DFT results

[GGA-PBEsol] tetragonal ordered Mg0.2Zn0.8O (space group No. 119): a-axis length = 3.235 angstrom, c-axis lattice parameter = 22.64 angstrom, density ρ = 5.128 g cm⁻³, mean nearest-neighbour (NN) spacing = 1.972 angstrom
[GGA-PBEsol] trigonal AuCu2I3 (gold copper iodide) (space group No. 156), -2.4% uniaxial strain along [11-20]: a-axis length = 4.301 angstrom, c-axis lattice parameter = 21.68 angstrom, density ρ = 6.867 g cm⁻³, mean nearest-neighbour (NN) spacing = 2.600 angstrom, shortest bond length from I to its first coordination sphere = 2.571 angstrom, distance from iodine to the furthest atom in its first coordination sphere = 2.795 angstrom
[GGA-PBE] orthorhombic ordered Hf1.5Zr0.5N (space group No. 38), -0.75% biaxial strain in the (100) plane: a-axis length = 3.280 angstrom, length of lattice vector b = 7.496 angstrom, c-axis lattice parameter = 7.564 angstrom, density ρ = 11.69 g cm⁻³, mean nearest-neighbour (NN) spacing = 2.221 angstrom, shortest bond length from N to its first coordination sphere = 2.213 angstrom
[PBE+D3(BJ)] monoclinic ordered Bi2Se1.5Te1.5 (space group No. 6): a-axis length = 11.81 angstrom, length of lattice vector b = 4.231 angstrom, c-axis lattice parameter = 12.22 angstrom, density ρ = 7.916 g cm⁻³, mean nearest-neighbour (NN) spacing = 2.891 angstrom, angle between the a and c axes of the conventional cell = 90.75 °
[GGA-PBEsol] orthorhombic PbSi3CGe3 (space group No. 25): a-axis length = 3.608 angstrom, length of lattice vector b = 7.981 angstrom, c-axis lattice parameter = 5.397 angstrom, density ρ = 5.572 g cm⁻³, mean nearest-neighbour (NN) spacing = 2.219 angstrom, shortest bond length from C to its first coordination sphere = 1.938 angstrom
[GGA-PBE] rhombohedral ordered CdSe0.5Te0.5 (space group No. 160), -2% biaxial strain in the (0001) plane: a-axis length = 4.442 angstrom, c-axis lattice parameter = 22.56 angstrom, density ρ = 5.575 g cm⁻³, mean nearest-neighbour (NN) spacing = 2.713 angstrom, shortest bond length from Te to its first coordination sphere = 2.803 angstrom, distance from tellurium to the furthest atom in its first coordination sphere = 2.855 angstrom
[GGA-PBEsol] orthorhombic Tl2Ga2SeTe3 (space group No. 42): a-axis length = 6.660 angstrom, length of lattice vector b = 11.61 angstrom, c-axis lattice parameter = 11.76 angstrom, density ρ = 7.380 g cm⁻³, mean nearest-neighbour (NN) spacing = 2.749 angstrom, shortest bond length from Tl to its first coordination sphere = 3.330 angstrom
[GGA-PBE] monoclinic ordered Si0.5Ge0.375Sn0.125 (space group No. 8), +0.8% uniaxial strain along [010]: a-axis length = 13.41 angstrom, length of lattice vector b = 4.069 angstrom, c-axis lattice parameter = 7.000 angstrom, density ρ = 3.966 g cm⁻³, mean nearest-neighbour (NN) spacing = 2.435 angstrom, shortest bond length from Ge to its first coordination sphere = 2.398 angstrom